Formula  Space group  Case  Theory  Remark  Result  experiment
Ni2Pt  #12  -  PBEsol  -  total magnetic moment per atom 0.60 μ_B/atom  -
CoN3Th2  #71  -  PBEsol  -  D(E) averaged from about 0.4 eV below to about 0.4 eV above EF 0.406 states/eV per atom  -
LuRbSe2  #166  +2.25% shear deformation between [11-20] and [1-100]  PBE  -  mean nearest-neighbor separation 2.981 Å; shortest center-to-vertex distance in the Lu coordination polyhedron 2.834 Å; maximum first-shell Lu–neighbour separation r_max 2.866 Å  -
SSeZr  -  two-dimensional (2D) nanosheet  LDA  -  EA 5.46 eV  -
Nb3VO8  Cmmm  -1% uniaxial strain along [010]  HSE06  not the ground state  calculated VBM–CBM gap 0.00 eV  -
O3PbRb2  #63  -  PBE  -  electron effective mass 0.46 m₀  -
HfO4Si  #216  -  SCAN  -  calculated minimum direct band gap 5.308 eV  -
CoHf2NiSi2  #160  under uniaxial strain of +1% in the [0001] direction, other dimensions fixed  revTPSS  -  calculated VBM–CBM gap 0.00 eV  -
Ge3Si11  #44  pressurized to 3 GPa  PBEsol  -  electron effective mass 0.28 m₀  -
FeSi2V  #4  -  MACE-MPA-0 (machine-learned potential)  without LO-TO splitting  highest phonon wavenumber at q = 0 (without LO–TO splitting) 436 1/cm  -
GeLi4Mg2O8Si  #6  keeping the Li4Cd2SiGeO8 lattice  PBEsol  -  mean nearest-neighbor separation 1.826 Å; average nearest-neighbor distance at the 4-coordinate Mg site 2.027 Å  -
Mg3O4Sn  #12  -  PBE  -  average nearest-neighbor distance at the 6-coordinate Sn site 2.492 Å  -
Pt4Pd2Si3  Amm2  +1.12% shear strain between [010] and [100]  rev-vdW-DF2  -  D(E) averaged from about 0.2 eV below to about 0.2 eV above EF 0.231 states/eV per atom  -
CsMnNaO2  #66  -  PBE+U  -  maximum local spin moment 4.480 Bohr magnetons  -
I3Y  -  two-dimensional (2D) nanosheet, keeping the BiI3 lattice  HSE06  -  calculated VBM–CBM gap 4.29 eV  -
Cs2O12SrV4  #123  +1.5% uniaxial strain parallel to [001]  GLLB-SC  doubtful  harmonic mean of the directional hole effective masses 4.069 m₀  -
Bi2Sb4Te9  -  sheet, -1% biaxial strain in its plane  rSCAN  -  EA 4.25 eV  -
GaIn3Te4  -  two-dimensional (2D) nanosheet, biaxial in-plane strain ε = -3%  HSE06  -  calculated minimum direct band gap 2.112 eV  -
N3Nb2Ta  #8  -  r2SCAN  -  calculated minimum direct band gap 0.849 eV  -
BaHf2O6Pb  #107  -  PBE  -  calculated minimum direct band gap 3.529 eV  -
C2Ge2Si3Sn  #8  +0.5% isotropic strain within the (010) plane  LDA  -  D(E) averaged from about 0.2 eV below to about 0.2 eV above EF 0.253 states/eV per atom  -
tetragonal CaO3Ti perovskite  -  under uniaxial strain of +2.25% in the [100] direction, other dimensions fixed  PBE  -  E_strain 4.698 meV per atom; applied uniaxial stress (σ > 0 for tension) 5.878 GPa  -
AlGa2InO6  #146  -  PBEsol+D3(BJ)  doubtful: it includes the strain energy of another functional's geometry  heat of formation -2.16 eV atom⁻¹  -
CrSi2  #181  -1.2% uniaxial strain parallel to [0001]  PBE  -  electron effective mass 0.88 m₀  unstrained CrSi2 (C40, P6222): electron mass 12 m_e (density-of-states)
O3W  #113  -1% isotropic strain within the (001) plane  PBE  -  unit cell dimension a 7.570 Å; c-axis length 3.978 Å; mass per unit volume 6.755 g cm⁻³; mean nearest-neighbor separation 1.809 Å; shortest center-to-vertex distance in the W coordination polyhedron 1.773 Å; maximum first-shell W–neighbour separation r_max 2.209 Å  unstrained O3W (P21/c): density 7.16 g/cm³ (crystalline, approximate)
O4TiW  #119  -  PBEsol+U  -  D(E) averaged from about 0.2 eV below to about 0.2 eV above EF 0.295 states/eV per atom  -
Al2Ni3  #123  +0.75% isotropic strain within the (001) plane  PBEsol  -  D(E) averaged from about 0.2 eV below to about 0.2 eV above EF 0.682 states/eV per atom; electron spin polarization in an energy window around EF -9.11 %; E_strain 0.805 meV per atom; ⟨σ∥⟩ (tension positive) 1.406 GPa  -
Mo4S3Te5  #8  -0.75% uniaxial strain parallel to [100]  r2SCAN+rVV10  -  unit cell dimension a 27.75 Å; lattice parameter b 3.397 Å; c-axis length 5.875 Å; mass per unit volume 6.851 g cm⁻³; mean nearest-neighbor separation 2.590 Å; shortest center-to-vertex distance in the Mo coordination polyhedron 2.422 Å  -
GeSi  #51  -  PBE  -  V/N 22.0 Å3/atom  -
As3GaInY  #12  -  LAK  -  calculated VBM–CBM gap 0.00 eV  -
As2LuPZn3  #187  -  LDA  -  electron effective mass 0.09 m₀  -
Ba4ORbSb3  #140  keeping the KBa4Sb3O lattice  PBE  -  calculated VBM–CBM gap 0.93 eV  -